First-principles data

Within harmonic transition-state theory on rev-vdW-DF2, the reaction CN* → C* + N* on Ni-terminated δ-Ni2Si(100) (axes b < a < c) (remark: this method missed its lab check on barriers; the surface itself rearranges; a much lower path may exist) is found to have a log10 of the forward rate constant in s⁻¹ at 200 °C of -17.4, a log10 of the forward rate constant in s⁻¹ at 300 °C of -12.2, a log10 of the forward rate constant in s⁻¹ at 400 °C of -8.5 and a log10(k_rev/s⁻¹) at 300 °C, per site at unit coverages of 0.9.
A Cl atom (bonded to Si; Cl-Si 2.11 Å) of intact adsorbed SiCl4 on HfO2(-111) (monoclinic, clean surface) (θ = 0.76 nm⁻²) was studied in r2SCAN+rVV10 (remark: at best metastable, as a reacted form is lower), where its height h above the top non-H atom of the adsorbate-free slab equals 2.0 Å.
the gas-phase reaction AgCl(OH2) → AgCl + H2O was studied in ωB97M-V//PBE0-D3(BJ) in PySCF (remark: not checked against measurements), where its BDE at 298 K equals 71.7 kJ mol⁻¹.
The band of the O-H stretch of hydrogen-bonded OH bonded to two Al and Mo (the lower in wavenumber of 2 such; one mode per cell) at the reacting site after the step O-H* + MoOCl4 → O-MoOCl3* + HCl on hydroxylated α-Al2O3(0001) slab bearing 15.3 bridging OH per square nanometer of surface (in-plane cell area of 1.4 nm²) was studied in rev-vdW-DF2 (remark: the product may have lower forms), where its average bond length for the stretching mode equals 0.997 Å.
The band of the skeletal bend at CH bonded to two C and Hf (the lower in wavenumber of 2 such; 2 modes per cell) at the reacting site before the step O-H* + O-Hf(C5H5)(NMe2)2* → (O)2Hf(C5H5)(NMe2)* + HNMe2 (earlier: HfCp(NMe2)3 binds at O-H and loses NMe2 as HNMe2) on amorphous SiO2 surface model (OH coverage = 4.1 nm⁻²) (in-plane cell area of 1.5 nm²) was studied in rev-vdW-DF2 (remark: such values missed their lab check in r2SCAN+rVV10; one small patch, and a learned potential made the glass), where its intensity-weighted mean harmonic frequency equals 607 cm^-1.
Within r2SCAN+rVV10//rev-vdW-DF2, the reaction Sc(CH3NC(CH3)NCH2)* → Sc* + CH3NC(CH3)NCH2* on Al/Sc-terminated Al3Sc(111) precovered with 12.1 N per nm² (in-plane cell area 1.16 nm²) (remark: this method puts whole depositions too far uphill; the surface itself rearranges; the layer rearranges into a lower form than its reference; the layer rearranges into a higher form than its reference, and a lower one may exist; the layer has a lower arrangement that the search missed; may include a further rebuilding of the surface) is found to have a Δ_rE for separately adsorbed species of -0.31 eV.
Within optB88-vdW//r2SCAN+rVV10, the reaction GaCl3 → GaCl2* + Cl* on clean TiN(100) surface (A = 1.16 nm² per cell) (remark: not checked against measurements; other bonds change too) is found to have an energy change of reaction from isolated reactants to adsorbed products of -3.54 eV.
A Ga atom (bonded to 5 O at 1.83 to 2.25 Å) in amorphous multicomponent oxide with In, Ga and Zn cations in a mole ratio of 1:1:2 (defect-free, melt-quenched sample 3) was studied in r2SCAN (remark: such values missed their lab check; a learned potential made the glass), where its ⁷¹Ga quadrupole coupling C_Q (eQV_zz/h) equals 26.4 MHz and its quadrupolar asymmetry equals 0.05.
the gas-phase reaction AlMe2(OiPr) + H2O → AlMe2(OH) + iPrOH was studied in PBE0-D3(BJ) (remark: not checked against measurements), where its ΔrH(298 K) equals 1.2 kJ mol⁻¹ and its entropy of reaction, ΔS_rxn (T = 298 K, P = 1 bar) equals 27 J/(mol K).
Within PBE0-D3(BJ), the gas-phase reaction SiH4 + H2O → SiH3(OH) + H2 (remark: not checked against measurements; the barrier from the reactants' complex may be much higher) is found to have a single-step enthalpy of the transition state relative to separated reactants at 298 K of 144.1 kJ mol⁻¹ and an entropy of activation at 298 K and 1 bar (elementary step, from separated reactants) of -119 J/(mol K).
Within ωB97M-V/SMD//B3LYP-D4 with 12 explicit outer waters plus a DLPNO-CCSD(T) correction found without them, the aqueous equilibrium [Hf(OH)2(H2O)6]²⁺ + C2H2O4 ⇌ [Hf(C2O4)(H2O)6]²⁺ + 2 H2O (ligand, in any protonation state: oxalate) (remark: not checked against measurements, and ωB97M-V/SMD's mean absolute error on binding constants is 1.8 log units) is found to have a decadic logarithm of K_eq at 25 °C of 14.4.
An In atom (neighbours O at 2.11, 2.12, 2.17, 2.20, 2.25 and 2.54 Å; nearest metal In at 3.21 Å; 2.58 Å from the defect) at interstitial H (charge +1; as a hydroxyl; nearest metals In at 2.6 Å, In at 2.6 Å, In at 2.6 Å, In at 3.1 Å and In at 3.5 Å) in a-In2O3 was studied in HSE06 ΔSCF on r2SCAN geometries (remark: not checked against measurements; a learned potential made the glass; without the cell's charged background, about 0.2 eV higher per unit of positive charge), where its In 3d core-level binding energy shift relative to the In average in the defect-free film equals 0.34 eV.
O interstitial in amorphous In-Ga-Zn-O (In:Ga:Zn = 2:1:1) (at a site where it rests at charge 0 as a peroxide ion, with O bonded to Ga at 1.87 Å, In at 2.22 Å, and O bonded to Zn at 2.12 Å, In at 2.13 Å, In at 2.50 Å, Fermi level at the conduction band minimum, against ½O2) was studied in HSE06 (relaxed in HSE06) (remark: a learned potential made the glass; not checked against measurements, and a related check on crystals missed; one site in one model), where its formation energy in charge state 0 equals 1.28 eV.
Within ωB97M-V/C-PCM//B3LYP-D4, the cleavage of the Hf–O bond of the hafnium silicate cluster model Hf(OH)3-OSi(OH)3 by HF2⁻ in water (3 additional explicit waters, etchant concentration 1 mol/L, via initial coordination of the entering group to the metal) (remark: this method missed its lab check; the change with temperature is unreliable; rough, as its top isn't a saddle; the metal has fewer neighbors than in many solids, so may react far more easily than its film; the metal may hold too few waters; ωB97M-V's barriers on metals are below measured ones; forms with a further bridge, which can be much lower, were left out) is found to have a decadic logarithm of the Eyring–Polanyi rate per bond in s⁻¹ at 80 °C with etchant at 1 mol dm⁻³ of 0.9.
gaseous FeCpCl(CO)2 (name: dicarbonylchloro(cyclopentadienyl)iron) was studied in binary-encounter-Bethe (BEB) theory on Hartree-Fock orbitals with an ωB97M-V threshold (remark: not checked against measurements; Hartree-Fock's electronic state may differ from DFT's), where its total ionisation cross section σ_ion for 50 eV electrons equals 19.7 Å², its total ionisation cross section σ_ion for 70 eV electrons equals 21.4 Å², its total ionisation cross section σ_ion for 100 eV electrons equals 21.4 Å², its total ionisation cross section σ_ion for 200 eV electrons equals 17.8 Å², its total ionisation cross section σ_ion for 500 eV electrons equals 10.9 Å² and its total ionisation cross section σ_ion for 1000 eV electrons equals 6.74 Å².
A silicon self-interstitial (Si_i) in β-silicon nitride (charge +1, spin 1/2, about S6 symmetry, nucleus: N with 3 Si at 1.75 to 1.77 Å, 2.52 Å from the atom with the most spin, mean of 6 alike) was studied in HSE06, where its ¹⁴N isotropic hyperfine coupling constant equals 2.66 MHz, its ¹⁴N dipolar HFCC A_dip (A∥ = A_iso + 2A_dip) equals 0.99 MHz, its e²Qq/h (¹⁴N) equals -1.80 MHz, its η_EFG equals 0.09, its Voronoi atomic spin population ρ equals 0.022 electrons and its s-projected spin magnetization within the atom's PAW sphere equals 0.001 electrons.
Within r2SCAN, aluminum nitride in P63mc, No. 186 (hexagonal wurtzite, tensile loading parallel to [2-1-13], cell otherwise free to deform) is found to have a lateral strain in the [01-10] direction at 26.2% elongation of -0.9 %.
an O vacancy near the interface of Al2O3 on cation-terminated In0.5Ga0.5As(001) (0.8 Å into the amorphous Al2O3 from interface 2, the lower cation-terminated (001) face of In0.5Ga0.5As against Al2O3, at a site bonded to 1 Al + 1 Ga + 1 In) was studied in TASK (remark: one site in one model; one charge is only metastable; includes a wider rearrangement of the stack; a lower structure may be missing; the same calculation in HSE06 missed its lab check), where its +2/0 CTL relative to the In0.5Ga0.5As VBM equals -0.23 eV.
The reaction SiMe3(NMe2) → SiMe3* + NMe2* (SiMe3(NMe2) = (dimethylamino)trimethylsilane) on ruthenium (0001) surface with an ordered (2×2) oxygen adlayer in hcp hollows at 1/4 monolayer coverage (in-plane cell area 1.01 nm², pressure of the gas 10 Pa) was studied in transition-state theory on rev-vdW-DF2//r2SCAN+rVV10 (remark: this method missed its lab check on sticking probabilities; a higher saddle may lie on the way; with estimated vibrations), where its decadic logarithm of the rate coefficient in s⁻¹ for reaction out of the adsorbed state at 250 °C equals 5.4.
Lu3SnC in Pm-3m, No. 221 (at the r2SCAN equilibrium geometry) was studied in LAK + Boltzmann transport with a constant mean free path (remark: the same calculation in r2SCAN missed its lab check), where its effective carrier density derived from the magnitude of the averaged Hall coefficient at 295 K equals 0.948 ×10²² cm⁻³ and its carrier Hall mobility normalised to a mean free path of 1 nm at 295 K equals 3.10 cm2/V·s.
polar orthorhombic (Pca21) Hf0.5Zr0.5O2 with C on 6.25% of the cation sites (stress-free, one quasi-random Hf15Zr15C2O64 cell, uniform polarization reversal with oxygen crossing the cation planes, through Pbcm) was studied in HSE06 on r2SCAN+rVV10 geometries (remark: not checked against measurements), where its polarization switching barrier equals 233.1 meV per formula unit.
An In atom (bonded to 5 O; 3.81 Å from the defect) at an O vacancy (charge 0; the missing O was bonded to 3 In and 1 Zn; nearest metals In at 1.8 Å, Zn at 1.8 Å, In at 2.5 Å, In at 3.1 Å and Zn at 3.6 Å) in amorphous multicomponent oxide with In, Ga and Zn cations in a mole ratio of 4:2:3 was studied in LAK on r2SCAN geometries (remark: such values missed their lab check, which had only other elements; a learned potential made the glass), where its quadrupole coupling constant C_Q of ¹¹⁵In equals 267 MHz.
Within r2SCAN, an Ru atom inserted into amorphous Y2Si2O7 (charge state -1, averaged over the lowest-energy site in each cell) (remark: a learned potential made the glass) is found to have a Bader charge on the Ru atom of -0.41 e and a net spin moment of 1 μ_B.
An indium–silicon defect pair (In_Si–Si_i) in silicon (charge 0, spin 1/2, about Cs symmetry, nucleus: Si with 6 Si at 2.46 to 2.80 Å and 1 In at 2.52 Å, part of the defect and with the most spin) was studied in HSE06 (remark: probably depends on the cell's size; the isotropic part lacks core polarization), where its weakest principal silicon-29 hyperfine coupling equals -8.68 MHz, its ²⁹Si A-tensor principal component of second-largest magnitude equals -8.72 MHz and its ²⁹Si A-tensor eigenvalue of greatest magnitude equals -68.1 MHz.